MgMo₂O₄ (space group Fd-3m), at 12 GPa by PBEsol+DMFT -> largest persistent d-electron local moment in the paramagnet 0.310 μ_B, highest instantaneous on-site magnetic moment of the d electrons 1.726 μ_B, quasi-particle mass in units of the bare band mass 1.383
titanium(II) selenide (TiSe) (space group P-6m2), on the lattice of TiS by PBEsol+DMFT -> largest persistent d-electron local moment in the paramagnet 0.034 μ_B, highest instantaneous on-site magnetic moment of the d electrons 1.609 μ_B, quasi-particle mass in units of the bare band mass 1.210
CdCoS₂ (space group P-4m2) by PBEsol+DMFT (remark: not the ground state) -> largest persistent d-electron local moment in the paramagnet 2.876 μ_B, highest instantaneous on-site magnetic moment of the d electrons 2.902 μ_B
BaTiIrGa (space group F-43m) by PBEsol+DMFT -> largest persistent d-electron local moment in the paramagnet 0.121 μ_B, highest instantaneous on-site magnetic moment of the d electrons 1.694 μ_B, quasi-particle mass in units of the bare band mass 1.163
KCoS₂ (space group R3m) by PBEsol+DMFT -> largest persistent d-electron local moment in the paramagnet 0.028 μ_B, highest instantaneous on-site magnetic moment of the d electrons 1.268 μ_B
LiLuPdSn (space group F-43m) by PBEsol+DMFT -> largest persistent d-electron local moment in the paramagnet 0.000 μ_B, highest instantaneous on-site magnetic moment of the d electrons 0.744 μ_B
Ti2Ge3C5 (space group R3m) by PBEsol+DMFT -> largest persistent d-electron local moment in the paramagnet 0.018 μ_B, highest instantaneous on-site magnetic moment of the d electrons 1.467 μ_B
D03 Fe3Ga (space group Fm-3m), +4.5% shear strain between [001] and [110] by PBEsol+DMFT -> largest persistent d-electron local moment in the paramagnet 2.345 μ_B, highest instantaneous on-site magnetic moment of the d electrons 2.626 μ_B
NiPt (space group P4/mmm), on the lattice of RuPt by PBEsol+DMFT -> largest persistent d-electron local moment in the paramagnet 0.452 μ_B, highest instantaneous on-site magnetic moment of the d electrons 1.077 μ_B, quasi-particle mass in units of the bare band mass 1.891
Fe3PdC (space group Pm-3m) by PBEsol+DMFT -> largest persistent d-electron local moment in the paramagnet 1.898 μ_B, highest instantaneous on-site magnetic moment of the d electrons 2.409 μ_B, quasi-particle mass in units of the bare band mass 4.157
MgV₂S₆ (space group C2/m), +1.5% biaxial strain in the (001) plane by PBEsol+DMFT -> largest persistent d-electron local moment in the paramagnet 0.085 μ_B, highest instantaneous on-site magnetic moment of the d electrons 1.716 μ_B
karrooite (magnesium dititanate) by PBEsol+DMFT -> largest persistent d-electron local moment in the paramagnet 0.045 μ_B, highest instantaneous on-site magnetic moment of the d electrons 1.166 μ_B
Cd₂Fe₃Si (space group R-3m) by PBEsol+DMFT -> largest persistent d-electron local moment in the paramagnet 1.899 μ_B, highest instantaneous on-site magnetic moment of the d electrons 2.335 μ_B, quasi-particle mass in units of the bare band mass 5.175
molybdenum(IV) telluride (MoTe₂) (space group Pnnm) by PBEsol+DMFT -> largest persistent d-electron local moment in the paramagnet 0.171 μ_B, highest instantaneous on-site magnetic moment of the d electrons 1.774 μ_B, quasi-particle mass in units of the bare band mass 1.160
Ru₂Cu (space group I4/mmm) by PBEsol+DMFT -> largest persistent d-electron local moment in the paramagnet 0.134 μ_B, highest instantaneous on-site magnetic moment of the d electrons 1.593 μ_B, quasi-particle mass in units of the bare band mass 1.220
ZrNbSb (space group I4/mmm) by PBEsol+DMFT -> largest persistent d-electron local moment in the paramagnet 0.106 μ_B, highest instantaneous on-site magnetic moment of the d electrons 1.699 μ_B, quasi-particle mass in units of the bare band mass 1.051
MoSi₂C₃ (space group P3m1) by PBEsol+DMFT -> largest persistent d-electron local moment in the paramagnet 0.137 μ_B, highest instantaneous on-site magnetic moment of the d electrons 1.749 μ_B, quasi-particle mass in units of the bare band mass 1.131
dititanium nitride (Ti₂N) (space group R-3m) by PBEsol+DMFT -> largest persistent d-electron local moment in the paramagnet 0.129 μ_B, highest instantaneous on-site magnetic moment of the d electrons 1.555 μ_B, quasi-particle mass in units of the bare band mass 1.204
Nb₅In (space group P-62m) by PBEsol+DMFT -> largest persistent d-electron local moment in the paramagnet 0.146 μ_B, highest instantaneous on-site magnetic moment of the d electrons 1.765 μ_B, quasi-particle mass in units of the bare band mass 1.131
dicobalt nitride (Co₂N) (space group Pnnm), +0.8% biaxial strain in the (001) plane by PBEsol+DMFT -> largest persistent d-electron local moment in the paramagnet 0.306 μ_B, highest instantaneous on-site magnetic moment of the d electrons 1.552 μ_B, quasi-particle mass in units of the bare band mass 1.664
NbAl₅ (space group Amm2) by PBEsol+DMFT -> largest persistent d-electron local moment in the paramagnet 0.068 μ_B, highest instantaneous on-site magnetic moment of the d electrons 1.734 μ_B, quasi-particle mass in units of the bare band mass 1.045
LaRh₂Zn₃ (space group P6/mmm), -1% uniaxial strain along [1-100] by PBEsol+DMFT -> largest persistent d-electron local moment in the paramagnet 0.046 μ_B, highest instantaneous on-site magnetic moment of the d electrons 1.072 μ_B, quasi-particle mass in units of the bare band mass 1.054
MgMnNi4Au2N2 (space group I4/mmm) by PBEsol+DMFT (remark: not the ground state) -> largest persistent d-electron local moment in the paramagnet 3.448 μ_B, highest instantaneous on-site magnetic moment of the d electrons 3.624 μ_B
Heusler MnCo₂Si (space group Fm-3m), +1% biaxial strain in the (001) plane by PBEsol+DMFT -> largest persistent d-electron local moment in the paramagnet 3.307 μ_B, highest instantaneous on-site magnetic moment of the d electrons 3.506 μ_B